AM05 run on ordered Ba0.5Sr0.5Se0.25Te0.75 [#65] (remark: doubtful) finished: effective mass of electrons = 0.32 m_0
HSE06 run on VRu2Zn [#225] finished: DOS within ~0.2 eV of EF = 0.637 states/eV per atom, Fermi velocity averaged over the Fermi surface = 4.413 10⁵ m/s
HISS run on Au3Bi3In2 [#47] (remark: doubtful: it relaxed to a cell whose proportions differ from the given one's by over 8%) finished: DOS within ~0.4 eV of EF = 0.359 states/eV per atom
r2SCAN run on Sc2WRh9 [P4/mmm], Ta substituting for Sc, 1 in 8 finished: DOS within ~0.4 eV of EF = 0.790 states/eV per atom
r2SCAN+SOC run on BaAu2InSn(110) [#129], 7.3 Å film finished: DOS within ~0.2 eV of EF = 0.593 states/eV per atom
BEEF-vdW run on Ru4IrCo5 [P3m1] finished: enthalpy of formation = 0.1 eV atom⁻¹
r2SCAN run on Au3In4Bi3 [P3m1], (11-20) surface, 4.4 Å film finished: surface energy per unit area = 0.4 J m⁻²
HSE06 run on Lu2SiO5 [P21/c], Cu substituting for Si, 1 in 4 finished: lattice parameter along the a axis = 9.158 Å, lattice parameter b = 6.658 Å, cell parameter along the c axis = 6.679 Å, mean dopant–neighbour distance over the 4 closest atoms = 1.807 Å, relative change in volume per atom = 1.860 %